Computed values

Within PBE, CuZr [Cm] (-1.5% biaxial strain in the (010) plane) is found to have a lattice parameter a of 6.442 Å, a lattice parameter b of 8.405 Å, a c-axis lattice parameter of 5.279 Å, a density of 7.416 g/cm^3, an average nearest-neighbor distance of 2.656 Å and a minimum first-shell distance around Cu of 2.578 Å. When unstrained CuZr (amorphous, metallic glass) is measured, the density is 7.33 g/cm³. tetragonal lutetium niobate (LuNbO4) [No. 115] (external pressure of 4 GPa) was studied in PBEsol, where its lattice parameter a equals 3.518 Å, its c-axis lattice parameter equals 5.251 Å, its density equals 8.479 g/cm^3 and its average nearest-neighbor distance equals 2.061 Å. orthorhombic In3NPAs [No. 44] was studied in PBEsol, where its lattice parameter a equals 4.010 Å, its lattice parameter b equals 4.014 Å, its c-axis lattice parameter equals 16.74 Å, its density equals 5.724 g/cm^3, its average nearest-neighbor distance equals 2.398 Å and its minimum first-shell distance around As equals 2.578 Å. Within PBEsol, rhombohedral Hf4CN3 [No. 166] is found to have a lattice parameter a of 3.200 Å, a c-axis lattice parameter of 31.29 Å, a density of 13.79 g/cm^3, an average nearest-neighbor distance of 2.250 Å, a minimum first-shell distance around N of 2.248 Å and a d_max from N to its first coordination shell of 2.294 Å. Ba3Al2TiO8 [Cm] (+1% biaxial strain in the (001) plane) was studied in PBEsol, where its lattice parameter a equals 14.42 Å, its lattice parameter b equals 3.863 Å, its c-axis lattice parameter equals 7.794 Å, its density equals 5.154 g/cm^3, its average nearest-neighbor distance equals 1.982 Å and its minimum first-shell distance around O equals 1.766 Å. Within LDA, monoclinic Ru2RhCo [No. 10] is found to have a lattice parameter a of 4.478 Å, a lattice parameter b of 2.607 Å, a c-axis lattice parameter of 4.499 Å, a density of 12.19 g/cm^3, an average nearest-neighbor distance of 2.591 Å and a cell angle beta (conventional cell) of 109.3 °. Sr3MgNb2O9 [P-3m1] was studied in PBE, where its lattice parameter a equals 5.705 Å, its c-axis lattice parameter equals 7.004 Å, its density equals 5.190 g/cm^3 and its average nearest-neighbor distance equals 2.145 Å. Measurements on Sr3MgNb2O9 (P-3m1) find a = 5.638, c = 6.92 Å (hexagonal perovskite, ceramic, 298 K) and a density of 5.378 g/cm³ (hexagonal perovskite, ceramic, X-ray density). Within PBEsol, A-type gadolinium oxide (+0.5% equibiaxial strain in (0001)) is found to have a lattice parameter a of 3.724 Å, a c-axis lattice parameter of 5.800 Å, a density of 8.641 g/cm^3, an average nearest-neighbor distance of 2.306 Å, a minimum first-shell distance around Gd of 2.236 Å and a d_max from Gd to its first coordination shell of 2.585 Å. In experiments on unstrained Gd2O3 (Ia-3), the density is 7.41 g/cm³ (288 to 298 K).